Calculated properties

When HoCoSi2 in Cmcm, #63 is calculated with r2SCAN meta-GGA, the mean interband ε2 from 800 to 2500 nm is 24.

When Ti3Si in I-4, #82 is calculated with r2SCAN meta-GGA, the formation energy is -0.51 eV per atom.